At the r2SCAN level, Na at the Σ5 (310)[001] symmetric tilt grain boundary in bcc Mo (substituting on the most compressed Mo site, one solute atom per 0.78 nm²) (remark: this method missed its lab check) shows a solute binding energy relative to a substitutional site in bulk Mo, negative if bound of 0.05 eV.